Computed values

La-Ag-Cu compound La₈AgCu₂ (No. 12), (110) face, film 14.9 angstroms in thickness / HSE06 hybrid DFT / N(E) within ~0.2 eV of E_F: 0.899 states/eV per atom
MgZr₂N (magnesium zirconium nitride) (No. 160) / GGA-PBEsol / N(E) within ~0.2 eV of E_F: 0.695 states/eV per atom / average Fermi velocity: 3.243 10⁵ m/s / shear modulus (VRH average): 51.77 GPa / Hill-averaged Young's modulus: 132.3 GPa / c11: 189.5 GPa / c12: 52.10 GPa
MgV₄GaC₂ (magnesium vanadium gallium carbide) (No. 187), (112̄0) face, film 5.8 angstroms in thickness / GGA-PBEsol / N(E) within ~0.2 eV of E_F: 0.809 states/eV per atom
Mg2CuAl (P63/mmc), (0001) surface, 12.6 Å film / HSE06 hybrid DFT / N(E) within ~0.2 eV of E_F: 0.295 states/eV per atom
V-W-Cr compound V₅W₄Cr (No. 123), (110) face, film 8.5 angstroms in thickness / HSE06 hybrid DFT / N(E) within ~0.2 eV of E_F: 0.659 states/eV per atom
Sc-Nb-Zn compound Sc₂NbZn (No. 123) / GGA-PBEsol / N(E) within ~0.2 eV of E_F: 0.930 states/eV per atom / average Fermi velocity: 2.745 10⁵ m/s / shear modulus (VRH average): 43.84 GPa / Hill-averaged Young's modulus: 113.5 GPa / c11: 145.3 GPa / c12: 47.55 GPa
Sc-Cu-Al compound Sc₅Cu₄Al, (101) thin film, ≈13-Å-thick layer, film plane {510} in the underlying cubic frame / HSE06 hybrid DFT / N(E) within ~0.2 eV of E_F: 0.468 states/eV per atom
Hf₄In₂BN (No. 164), (101̄0) face, film 11.5 angstroms in thickness / r2SCAN meta-GGA / N(E) within ~0.2 eV of E_F: 0.556 states/eV per atom
Y5RhPd4 (P4/mmm) / GGA-PBEsol / N(E) within ~0.2 eV of E_F: 0.602 states/eV per atom
Ti-Mn-Ga compound TiMn₂Ga₅ (No. 139) / HISS / N(E) within ~0.2 eV of E_F: 0.193 states/eV per atom / DOS spin polarization near E_F: -24.40 % / largest local spin magnetic moment μ_spin: 3.666 Bohr magnetons
Sr-Au-Ag compound Sr₂Au₃Ag (No. 8) / r2SCAN meta-GGA / N(E) within ~0.2 eV of E_F: 0.290 states/eV per atom
Ta-Cr compound Ta₁₂Cr (No. 166), (101̄1) face, film 13.8 angstroms in thickness / r2SCAN meta-GGA / N(E) within ~0.2 eV of E_F: 0.928 states/eV per atom